DFT results

With r2SCAN shifted to the HSE06 gap, we obtain for tetragonal AuYOSe (P4/nmm) a calculated energy difference ΔE (absorption onset minus band gap) of 0.04 eV, a direct-transition absorption onset at α = 10 × 10⁴ cm⁻¹ of 2.25 eV, a coefficient of direct absorption for 589 nm light of 6.1 per μm and an ideal solar cell efficiency η (thickness L = 0.5 μm, direct absorption) of 30.9 %.